Computed values

formula	system	method	remark	ΔE(molecule → 2 OH) [eV]
single H2O inserted as an intact molecule or an OH pair into a low-density (4.75 g/cm³) a-InGaZnO₄ model	at a site beside a void where it rests at charge 0 as two hydroxyls, with O bonded to Zn at 2.08 Å, Zn at 2.13 Å, Zn at 2.16 Å, and O bonded to Zn at 1.99 Å, In at 2.12 Å	r2SCAN meta-GGA	a learned potential made the glass; not checked against measurements, and a related check on crystals missed; one site in one model	-0.92